Within GGA-PBEsol, S-site P (site 2 of 2) in Zn<sub>3</sub>S<sub>2</sub>Se (P-4m2) (1 out of 16) is found to have a substitution energy of 2.36 eV. NbZr<sub>5</sub>HfN<sub>7</sub> (R3m) was studied in r²SCAN, where its electronic density of states near the Fermi level (within about 0.4 eV) equals 0.328 states/eV per atom. a Ni<sub>3</sub>V<sub>2</sub>(100) slab (Cmcm) (film thickness 6.3 Å) was studied in r²SCAN, where its net magnetic moment μ equals 0.84 μB/atom. a ZnAuNi<sub>2</sub>(100) slab (Pmmn) (film thickness 4.2 Å) was studied in r²SCAN, where its vacuum work function equals 4.95 eV. Within r²SCAN, a neutral Ti-on-Sb antisite (next to 10 Ti) in PtTi<sub>10</sub>Sb<sub>5</sub> (I422) (32-atom host supercell, chemical potentials taken from the elemental phases) is found to have a formation energy of 2.20 eV. NiAs-type CoSb (P6<sub>3</sub>/mmc) was studied in HSE, where its electronic density of states near the Fermi level (within about 0.4 eV) equals 0.457 states/eV per atom. Within HSE, Cd substituting for Al in CaAlB3O7 (Cmme) (1 in 4) is found to have a cell length a of 7.967 angstrom, a b-axis lattice constant of 11.76 angstrom, a cell length c of 4.462 angstrom, a doped-site bond distance d<sub>avg</sub>, averaged over the 6 nearest neighbours of 2.137 angstrom and a relative change in mean atomic volume of 2.942 %. A (10-10) film of WCr2 (about 8 Å thick, with V for the outermost Cr) was studied in HISS, where its vacuum work function equals 4.57 eV.